Computed values

Ta2VC3 (space group Immm); r²SCAN+rVV10; density of states within about 0.2 eV of the Fermi energy 0.421 states/eV per atom
EuSrTi2O6 (space group P4/mmm); MACE-MPA-0 (machine-learned potential); cell volume per atom 12.3 A^3/atom
Co4B3 (space group C2/c), at a pressure of 7.5 GPa; GGA-PBEsol; cell volume per atom 7.8 A^3/atom
HfZrTiN3 (space group P-6m2); GGA-PBE; cell volume per atom 11.2 A^3/atom
YPb2TaO6 (space group P4/mmm); SevenNet-0 (machine-learned potential); formation energy per atom -2.22 eV per atom
Cu3CoNi2P3 (space group Amm2); PBE+rVV10L; N(E_F) 0.523 states/eV per atom
Cu2ZrBi2 (space group P-3m1); PET-OMAD-S (machine-learned potential); cell volume per atom 22.6 A^3/atom
yttrium orthoaluminate (space group Imma), under uniaxial strain of -0.75% in the [100] direction; r²SCAN; a-axis length 5.163 angstrom; unit-cell edge length b 7.426 angstrom; unit-cell parameter c 5.249 angstrom; theoretical density 5.409 g/cc; mean nearest-neighbour distance 1.953 angstrom; minimum first-shell coordination distance d_min of Al 1.875 angstrom [expt.: unstrained YAlO3 (orthorhombic perovskite, Pnma): density 5.35 g/cm³]
YScB2S6 (space group R-3); HSE; calculated lowest direct band-gap energy E_dir 3.180 eV
zirconium germanate (space group Cmmm); SCAN; hole eff. mass (directional harmonic avg.) 1.689 m₀
BaSrTiZrO6 (space group F-43m); r²SCAN (remark: doubtful); hole eff. mass (directional harmonic avg.) 1.196 m₀
VTiO4 (space group Cmmm); PET-OMat-S (machine-learned potential) (remark: without LO-TO splitting); maximum zone-center phonon frequency (no LO-TO splitting) 764 cm^-1
NaLi5As2 (space group P3m1); GGA-PBEsol; elastic stiffness coefficient c33 62.24 GPa; elastic stiffness coefficient c44 18.88 GPa; ν_VRH 0.200; polycrystalline longitudinal elastic wave velocity v_l 5.167 km s⁻¹; isotropic aggregate V_S 3.165 km s⁻¹; Debye temperature from elastic wave velocities 400.9 K
Cu2ZnGeTe4 (space group I-42m); r²SCAN (remark: without LO-TO splitting); maximum zone-center phonon frequency (no LO-TO splitting) 223 cm^-1
PbSnO2, nanosheet, uniaxially strained by +0.75% along a shortest lattice vector; r²SCAN (remark: doubtful); ionisation energy 6.05 eV
AuInSn (space group Amm2); GGA-PBEsol; formation energy per atom -0.23 eV per atom